crystal	case	method	remark	C44 [GPa]	C55 [GPa]	C66 [GPa]
polar orthorhombic (Pca21) HfO2 with Y on 12.5% of the cation sites and Nb on 12.5% of the cation sites	fully relaxed (zero stress), one Hf24Y4Nb4O64 SQS realization, single ferroelectric domain, Voigt axes 1 ∥ long lattice vector and 3 ∥ P counted from fluorite	DFT (r2SCAN)	not checked against measurements	87	78	121
polar orthorhombic (Pca21) ZrO2 with Be on 3.12% of the cation sites and compensating vacancies on 1.56% of the O sites	(001) film at -2% biaxial strain, one quasi-random Zr31BeO63 cell, single domain, axis 1 the long one and 3 along the polarization as counted from fluorite	r2SCAN+rVV10	not checked against measurements	81	79	130
Pca2₁ ZrO2 with 6.25% Ce on the cation sites	(001) layer strained biaxially by +1%, random alloy modelled by a single Zr30Ce2O64 SQS, no domain walls, long axis as 1 and polarization direction as 3, fluorite taken as the nonpolar reference	DFT (r2SCAN)	not checked against measurements	80	68	101
La/H co-substituted polar orthorhombic ZrO2, La at 6.25% of the cation sublattice and H at 3.12% of the anion sublattice	fully relaxed (zero stress), one Zr30La2O62H2 SQS realization, single ferroelectric domain, Voigt axes 1 ∥ long lattice vector and 3 ∥ P counted from fluorite	DFT (r2SCAN)	not checked against measurements	83	75	108
Pca2₁ ZrO2 with 12.5% Fe on cation sites, compensated by vacancies on 3.12% of O sites	fully relaxed (zero stress), one Zr28Fe4O62 SQS realization, single ferroelectric domain, Voigt axes 1 ∥ long lattice vector and 3 ∥ P counted from fluorite	hybrid DFT (HSE06)	not checked against measurements; the polar phase is strongly distorted	69	49	78
Pca2₁ Hf0.5Zr0.5O2 with 6.25% Ga on cation sites, compensated by vacancies on 1.56% of O sites	(111) layer strained biaxially by +2%, random alloy modelled by a single Hf15Zr15Ga2O63 SQS, no domain walls, long axis as 1 and polarization direction as 3, fluorite taken as the nonpolar reference	r2SCAN+rVV10	not checked against measurements	74	42	94
polar orthorhombic (Pca21) HfO2 with Ti on 6.25% of the cation sites	(111) film at -2% biaxial strain, one quasi-random Hf30Ti2O64 cell, single domain, axis 1 the long one and 3 along the polarization as counted from fluorite	DFT-PBEsol	not checked against measurements	92	100	141
polar orthorhombic (Pca21) HfO2 with Gd on 6.25% of the cation sites, Ti on 3.12% of the cation sites and compensating vacancies on 1.56% of the O sites	stress-free, one quasi-random Hf29Gd2TiO63 cell, single domain, axis 1 the long one and 3 along the polarization as counted from fluorite	r2SCAN+rVV10	not checked against measurements	88	82	123